Within PBE, the (11-20) TiAs surface (#194) (film 7.3 angstroms in thickness) is found to have an average nearest-neighbor distance of 2.500 Å, a slab thickness between the outermost nuclei of 6.055 Å and a minimum atomic pair distance r_min of 2.453 Å.

Within r²SCAN+D3(BJ), a neutral native bismuth interstitial in Laves phase Bi2Cs (#227) (24-atom supercell) (remark: doubtful) is found to have an electronic DOS in a window of about ±0.4 eV centered on the Fermi energy of 0.421 states/eV per atom.

Within r²SCAN+D4, a nanosheet of BiTeI (#186) (2L) is found to have a CBM effective mass of 0.29 m_0.

the (1 1 1) Zr3Mg surface (#221) (film 7.7 angstroms in thickness) was studied in PBEsol, where its surface energy per unit area equals 1.7 J/m^2.